Simulation summary

According to optB88-vdW, HfZr2N (space group Immm) has a density of states within about 0.2 eV of the Fermi level of 0.577 states/eV per atom and a mean Fermi velocity of 3.703 10⁵ m/s.

At the HISS level, the Nb4CrSi3 (101) surface (space group I4/mcm) (4.4 Å film) shows a density of states within about 0.2 eV of the Fermi level of 0.342 states/eV per atom.

At the DFT-PBEsol level, the AgAl3 (010) surface (space group Pmmn) (6.0 Å film) (remark: doubtful) shows a density of states within about 0.2 eV of the Fermi level of 0.488 states/eV per atom.

At the TM level, the BaPdCuSb2 (100) surface (space group P4/nmm) (9.3 Å film) shows a density of states within about 0.2 eV of the Fermi level of 0.433 states/eV per atom.

According to DFT-r2SCAN, the Zr5Zn (110) surface (space group P4/mmm) (6.7 Å film) has a density of states within about 0.2 eV of the Fermi level of 1.359 states/eV per atom.

According to DFT (LDA), HfZrC (space group P3m1) has a density of states within about 0.2 eV of the Fermi level of 0.697 states/eV per atom and a mean Fermi velocity of 2.972 10⁵ m/s.

At the DFT-PBEsol level, the (100) surface of LiEuO2 (space group Pnma) (16.9 Å film) shows a density of states within about 0.2 eV of the Fermi level of 1.141 states/eV per atom, a spin polarisation near the Fermi level of 100 % and a largest spin moment on one atom of 6.073 μB.

According to DFT-HSE06, HfZr4Zn (space group P4/mmm) has a density of states within about 0.2 eV of the Fermi level of 1.031 states/eV per atom.

According to GAM, the Co2PtPd (100) surface (space group P4/nmm) (8.0 Å film) has a density of states within about 0.2 eV of the Fermi level of 1.181 states/eV per atom, a spin polarisation near the Fermi level of -73.05 % and a largest spin moment on one atom of 2.117 μB.

According to DFT-PBEsol, a (100) film of lanthanum cobalt oxyphosphide (about 10 Å thick, with Nd for the outermost La) has a density of states within about 0.2 eV of the Fermi level of 0.541 states/eV per atom, a spin polarisation near the Fermi level of 44.63 % and a largest spin moment on one atom of 2.860 μB.

According to DFT-r2SCAN, the ordered Mg0.2Zn0.8Zr (110) surface (space group P4/mmm) (9.4 Å film) has a density of states within about 0.2 eV of the Fermi level of 0.837 states/eV per atom.

At the DFT-PBEsol level, LaScNi2Ga2 (space group P-3m1) shows a density of states within about 0.2 eV of the Fermi level of 0.783 states/eV per atom.

At the DFT-HSE06 level, the MgTi2C (11-20) surface (space group R-3m) (6.1 Å film) shows a density of states within about 0.2 eV of the Fermi level of 0.692 states/eV per atom.

At the DFT-PBEsol level, the (110) surface of VIrCoAl (space group F-43m) (6.2 Å film) shows a density of states within about 0.2 eV of the Fermi level of 0.884 states/eV per atom, a spin polarisation near the Fermi level of 3.84 % and a largest spin moment on one atom of 0.625 μB.

At the vdW-DF3-opt2 level, the (111) surface of Ti3In (space group Pm-3m) (7.1 Å film) shows a density of states within about 0.2 eV of the Fermi level of 2.124 states/eV per atom.

According to DFT-PBEsol, the Sc5SbSe5 (100) surface (space group C2/m) (17.3 Å film) has a density of states within about 0.2 eV of the Fermi level of 0.438 states/eV per atom.

At the DFT-r2SCAN level, the Ir5Rh4 (100) surface (space group I4/mmm) (4.0 Å film) shows a density of states within about 0.2 eV of the Fermi level of 1.772 states/eV per atom.

According to DFT (LDA), the Ca2Zn3Al (10-10) surface (space group P63/mmc) (4.8 Å film) (remark: doubtful) has a density of states within about 0.2 eV of the Fermi level of 0.800 states/eV per atom.

At the DFT-PBEsol level, the Fe4ZnGa (100) surface (space group C2/m) (3.5 Å film) shows a density of states within about 0.2 eV of the Fermi level of 0.714 states/eV per atom, a spin polarisation near the Fermi level of -50.10 % and a largest spin moment on one atom of 2.728 μB.

According to HISS+SOC, the Nb4N5 (100) surface (space group I4/m) (6.8 Å film) has a density of states within about 0.2 eV of the Fermi level of 0.201 states/eV per atom.

According to DFT-r2SCAN, the Ir2Ni (100) surface (space group Immm) (12.1 Å film) has a density of states within about 0.2 eV of the Fermi level of 1.279 states/eV per atom.

At the r2SCAN+SOC level, the PtCuZn3 (001) surface (space group C2/c) (4.3 Å film) (remark: doubtful) shows a density of states within about 0.2 eV of the Fermi level of 0.369 states/eV per atom.

According to DFT-r2SCAN, the Hf2Zn (100) surface (space group I4/mmm) (9.6 Å film) has a density of states within about 0.2 eV of the Fermi level of 0.785 states/eV per atom.

According to DFT-r2SCAN, the FeCo6Pd (11-20) surface (space group P3m1) (3.8 Å film) has a density of states within about 0.2 eV of the Fermi level of 0.727 states/eV per atom, a spin polarisation near the Fermi level of -69.73 % and a largest spin moment on one atom of 3.183 μB.

At the DFT-r2SCAN level, the RhCo5Ni (11-20) surface (space group R3m) (3.8 Å film) shows a density of states within about 0.2 eV of the Fermi level of 0.897 states/eV per atom, a spin polarisation near the Fermi level of -66.35 % and a largest spin moment on one atom of 2.146 μB.

According to DFT-HSE06, the (110) surface of Ca2Mg3Y (space group P4/mmm) (8.1 Å film) has a density of states within about 0.2 eV of the Fermi level of 0.910 states/eV per atom.

At the TM level, BaGa2Ge2 (space group P-3m1) shows a density of states within about 0.2 eV of the Fermi level of 0.231 states/eV per atom.

At the DFT-PBEsol level, a (001) film of Au2Al (about 11 Å thick, with Ag for the outermost Au) shows a density of states within about 0.2 eV of the Fermi level of 0.250 states/eV per atom.

According to optPBE-vdW, the (110) surface of Co5InAl4 (space group P4/mmm) (8.0 Å film) has a density of states within about 0.2 eV of the Fermi level of 0.821 states/eV per atom.

At the DFT-HSE06 level, the Ba2PtCu (11-20) surface (space group R3m) (6.7 Å film) shows a density of states within about 0.2 eV of the Fermi level of 0.542 states/eV per atom.

At the DFT-HSE06 level, the FePd3Au (001) surface (space group C2/c) (4.5 Å film) shows a density of states within about 0.2 eV of the Fermi level of 0.154 states/eV per atom, a spin polarisation near the Fermi level of -2.03 % and a largest spin moment on one atom of 3.645 μB.

At the DFT-PBEsol level, the trinickel aluminide (100) surface (space group Pmmn) (4.0 Å film) shows a density of states within about 0.2 eV of the Fermi level of 1.588 states/eV per atom.